First-principles data

amorphous form of InGaZnO4, O atom (bonded to 1 In, 1 Ga and 2 Zn; 3.40 Å from the defect) at an O vacancy (charge +2; the missing O was bonded to 3 In; nearest metals In at 2.1 Å, In at 2.2 Å, In at 2.2 Å, Zn at 3.0 Å and In at 3.2 Å) / r2SCAN meta-GGA (remark: such values missed their lab check; a learned potential made the glass) / C_Q(¹⁷O) 2.39 MHz / electric field gradient asymmetry parameter 0.43